Compound, Symmetry, Theory, ρ_calc [g/cm^3], Average nearest-neighbor distance [Å], Unit-cell parameter a [Å], c lattice constant [Å], Average distance from the Fe site to its 6 nearest neighbors [Å]
Ge2Fe2O5, P-3m1, rev-vdW-DF2, 5.138, 1.992, 3.225, 12.09, 2.384